Formula, Symmetry, System, Theory, Remark, Result
NaKInGaF₆, F-43m, +1.5% [001]/[110] shear strain, HSE06, -, calculated bandgap energy 5.13 eV
Cu2S3, Fdd2, -, PBEsol, doubtful, directional harmonic mean hole mass ⟨1/mh*⟩⁻¹ 0.697 m0
B2NAs, R3m, on the lattice of B2NP, PET-OMat-S (machine-learned potential), without LO-TO splitting, highest Γ-point phonon frequency 1149 cm^-1
Mg₃SnSe₄, Cmmm, -, r2SCAN, -, Debye temperature from elastic wave velocities 329.1 K
CaCd₂ZnTe₄, R3m, -, HISS, -, calculated bandgap energy 1.95 eV
HfNb₃CN₃, P3m1, lattice fixed to that of HfZr₃CN₃, r2SCAN, -, average nearest-neighbor distance 2.277 Å; mean distance between the niobium site and the 6 closest atoms 2.305 Å
Ta₄NbWC₃, P3m1, -, PBEsol, -, modulus of rigidity (Hill average) 149.0 GPa; Hill Young's modulus EH 378.7 GPa; elastic constant C11 499.6 GPa; elastic constant C12 164.3 GPa; elastic constant C13 157.4 GPa; elastic constant C33 518.5 GPa
Li₂MgC₂O₆, R-3m, -, HSE06, -, calculated bandgap energy 5.32 eV